Calculated properties

rev-vdW-DF2 predicts that the band of the symmetric Si-H stretch of SiH3 bonded to Ge (one mode per cell) at the reacting site after the step SiH3CH3(g) → SiH3* + CH3* (at neighbouring atoms of two dimers in one row (bare Ge and bare Ge)) on Si(001)-2×1 with all other surface sites capped by H (cell area 2.4 nm²) (remark: the product may have lower forms) has a vibrational frequency in the harmonic approximation of 2127 cm^-1.
DFT-PBEsol gives the band of the Hf-Cl stretch of Cl bonded to Hf (the lower in wavenumber of 2 such; one mode per cell) at the reacting site after the step O-HfCl3* + N2H4 → O-HfCl2(NHNH2)* + HCl (earlier: HfCl4 binds at O-H and loses Cl as HCl) on α-cristobalite SiO2(101) surface with 4.9 single silanol groups per nm² (cell area 1.6 nm²) (remark: such values missed their lab check in r2SCAN+rVV10; the product may have lower forms; less sure, as it couples to atoms that were held) a vibrational frequency in the harmonic approximation of 312 cm^-1.